Formula & Symmetry & Case & Method & Remark & Result \\
\hline
L12 FePt3 & - & Sc_Fe, 1/8 substitution & r²SCAN+rVV10 & not the ground state & density of electronic states g(E) within roughly 0.4 eV on either side of the Fermi level 0.712 states/eV per atom; near-EF spin polarization -23.01 %; total spin moment per cell 34.47 μ_B; maximum spin magnetic moment on a single atom 3.626 μ_B \\
Au4Ag3CdIn & Cm & - & PBEsol & - & E_form -0.13 eV/atom \\
La2RhSi3 & P6/mmm & V_Rh (q = 0), pure-element reservoirs, 24-atom supercell & SevenNet-0 (machine-learned potential) & - & ΔEf 1.90 eV \\
Co8Mn3AlGa4 & Pm-3m & - & SevenNet-0 (machine-learned potential) & - & E_form -0.29 eV/atom \\
Cd3Hg2SeTe4 (100) & Imm2 & t_film = 4.6 Å & r2SCAN & - & CBM depth below vacuum 3.69 eV \\
CrB-type yttrium monosilicide (001) & Cmcm & t_film = 17.1 Å & MACE-MPA-0 (machine-learned potential) & - & surface energy γ 1.31 J/m² \\
AgCu4In & F-43m & neutral In-on-Cu antisite, 24-atom cell, from the pure elements & BLYP & doubtful: it includes the strain energy of another functional's geometry & ΔEf 1.64 eV \\
HfZr2N2O3 & Cm & Zr_Hf (q = 0) (next to 3 N and 3 O), cell size N_atoms = 32 & r2SCAN & - & average outward relaxation of the first-neighbor shell around the defect 0.019 Å; largest displacement magnitude among host-lattice atoms 0.035 Å \\
La4SSe5 (100) & Immm & t_film = 4.3 Å & r2SCAN & - & IP 5.63 eV \\
In2AlP3 & C222 & P_In (q = 0) (site 2 of 3), cell size N_atoms = 48 & HSE06 & - & average outward relaxation of the first-neighbor shell around the defect -0.101 Å; largest displacement magnitude among host-lattice atoms 0.106 Å \\
MgMn2F6 & R-3 & - & PET-OMat-S (machine-learned potential) & - & average volume per atom 16.0 A^3/atom \\
Ca2PdAu & P4/mmm & Na_Ca, 1/16 substitution & HSE03 & - & density of electronic states g(E) within roughly 0.4 eV on either side of the Fermi level 0.365 states/eV per atom \\
K2Li3I5 & C2/m & V_Li (q = 0) (6-fold site), cell size N_atoms = 30 & r2SCAN & - & average outward relaxation of the first-neighbor shell around the defect 0.148 Å; largest displacement magnitude among host-lattice atoms 0.295 Å \\
Ti5Se4 (101) & I4/m & t_film = 6.5 Å & r²SCAN+D3(BJ)-ATM & - & workfunction 3.55 eV \\
CuGe (10-10) & P6_3/mmc & t_film = 13.1 Å & PBEsol & - & workfunction 4.56 eV \\
Ga5AlSn & P4/mmm & Pb substituting for Sn, 1 in 4 & r²SCAN-L & doubtful: it includes the strain energy of another functional's geometry & substitution energy E_sub -0.01 eV \\